Cu7GaAl4 (space group C2/m); r²SCAN; shear modulus 51 GPa; elastic modulus 134 GPa
discandium carbide (space group P-3m1); r²SCAN+rVV10; maximum local magnetic moment 0.10 μ_B; net magnetization 0.00 T; spin polarization ratio at the Fermi energy (absolute value) 0.00 %; energy change from FM to the most stable non-FM ordering -27 meV per magnetic atom
CaMoO3 (space group Pnma); r²SCAN+U+rVV10; crystal density 5.14 g/cm^3; energy above the convex hull of competing phases 6 meV atom⁻¹; vs observed: density = 5.171 g/cm³ (perovskite type, X-ray cell volume)
LiHf2Al3 (space group R-3m); r²SCAN; B0 108 GPa
(10-1)-oriented CaGa(HAsO4)(AsO4)·2H2O surface (space group P2_1); r²SCAN+rVV10; γ_surf 0.80 J m-2
(001)-oriented YIr4B4 surface (space group P4_2/nmc); r²SCAN (remark: on (001), nearest to Ir and Y); EFS(CH4 dissociation, adjacent fragments, r²SCAN) 0.08 eV
TmLuOs (space group Pnma), (102) surface; r²SCAN; γ_surf 1.29 J m-2
PbPo2 (space group I4/mcm), (211) surface; r²SCAN+rVV10; γ_surf 0.37 J m-2